Q: What does rVV10 give for a neutral missing lanthanum atom in lanthanum diiodide (Cm) (36-atom cell)?
A: The density of states within about 0.4 eV of the Fermi level is 0.716 states/eV per atom.

Task: estimate the r2SCAN result for a neutral missing copper atom (site 2 of 3) in AgCu2 (C2/m) (36-atom cell, Ag-rich).
Answer: defect formation energy 0.96 eV

Q: What does r2SCAN give for a (010) surface slab of Cd2HgTe3 (about 14 Å thick ({110} on the underlying cubic axes), with Se for the outermost Te)?
A: The ionization potential is 5.38 eV.

Q: What does PET-OMAD-S+D3(BJ) (machine-learned potential) give for cadmium on the indium site in Cu2InGaTe4 (I-42m) (1 in 4)?
A: The substitution energy is 0.04 eV.

Task: estimate the LDA result for a neutral missing zinc atom in ZnN6 (P1) (28-atom cell, Zn-rich) (remark: doubtful: it includes the strain energy of another functional's geometry).
Answer: defect formation energy 5.16 eV

Task: estimate the HISS result for a (001) slab of strontium molybdate (P21/c) (7.0 Å film).
Answer: electron affinity 2.63 eV

Q: What does PET-OMat-S (machine-learned potential) give for AgRh5Co6Al4 (Cm) (remark: doubtful: the cell and its end members may not have kept one structure)?
A: The energy of mixing from Rh3Co3Al2 and Ag3Co3Al2 in the Pm structure is 25.90 meV/atom.

Task: estimate the HISS result for a (010) slab of YSeO3F (P21/m) (7.0 Å film).
Answer: ionization potential 8.06 eV

Q: What does PBEsol give for HfZrFe4 (F-43m)?
A: The density of states within about 0.4 eV of the Fermi level is 0.916 states/eV per atom, the spin polarisation near the Fermi level is -14.61 % and the largest spin moment on one atom is 1.754 μB.

Q: What does r2SCAN give for a neutral O vacancy (next to 1 Bi and 1 Ta) in K4Ta3BiO12 (Im-3m) (40-atom cell)?
A: The mean outward shift of the defect site's first shell of neighbours is -0.052 Å and the largest shift of a host atom is 0.366 Å.

Q: What does r2SCAN give for a neutral missing scandium atom (next to 8 Au) in Sc4PtAu3 (Pmmm) (32-atom cell)?
A: The density of states within about 0.4 eV of the Fermi level is 0.637 states/eV per atom.

Task: estimate the r2SCAN+SOC result for CaIrSn (P-62m).
Answer: energy of formation -0.58 eV per atom